Computed values

as-grown cubic BN with 10^18.75 cm⁻³ Be doping (growth conditions: 1700 °C, anion share 1) / VASP (PBEsol with hybrid band edges) / log₁₀ of the valence-band hole concentration in cm⁻³: 16.38 / log10 of the number of compensating elementary charges per cm³: 14.16 / chemical potential excess over saturation: 0.170 eV
GeSi alloy (Si content: 45%, Ga concentration: 10^20.55/cm³, growth: 600 °C in 10^−1 bar hydrogen, post-growth anneal: 300 °C) / our DFT code (r2SCAN) / log₁₀ of the valence-band hole concentration in cm⁻³: 20.55 / chemical potential excess over saturation: 0.0734 eV
InP:Mg (N_Mg = 10^16.95 cm⁻³, T_growth = 850 °C, anion share = 0.7) / VASP (PBEsol with hybrid band edges) / log₁₀ of the valence-band hole concentration in cm⁻³: 16.93 / log10 of the number of compensating elementary charges per cm³: 15.07 / chemical potential excess over saturation: -0.506 eV
GaAs:Ge (N_Ge = 10^17.7 cm⁻³, T_growth = 900 °C, anion share = 0) / VASP (PBEsol with hybrid band edges) / log₁₀ of the valence-band hole concentration in cm⁻³: 17.60 / log10 of the number of compensating elementary charges per cm³: 14.65 / decimal logarithm of the solubility in atoms per cubic centimetre: 20.25 / chemical potential excess over saturation: -0.886 eV
WS2, doped with 10^19.2 cm⁻³ Nb, grown at 1100 °C with anion share 0.8 / VASP (PBEsol with hybrid band edges) / log₁₀ of the valence-band hole concentration in cm⁻³: 17.96 / chemical potential excess over saturation: -0.864 eV
CuGaO₂ with 10^20.5 magnesium dopant atoms per cubic centimetre, synthesized at 1100 °C with the anion share set to 1 and the copper share to 1 / our DFT code (r2SCAN) / log₁₀ of the valence-band hole concentration in cm⁻³: 20.25
GaAs:Mg (N_Mg = 10^16.62 cm⁻³, T_growth = 600 °C, anion share = 0.25) / HSE (33% exact exchange) defect energies in mass action / log₁₀ of the valence-band hole concentration in cm⁻³: 16.61 / chemical potential excess over saturation: -0.396 eV
WSe₂:Nb (N_Nb = 10^19.47 cm⁻³, T_growth = 1100 °C, anion share = 0.6) / HSE06 defect energies in mass action / log₁₀ of the valence-band hole concentration in cm⁻³: 18.62 / decimal logarithm of the solubility in atoms per cubic centimetre: 21.03 / chemical potential excess over saturation: -0.993 eV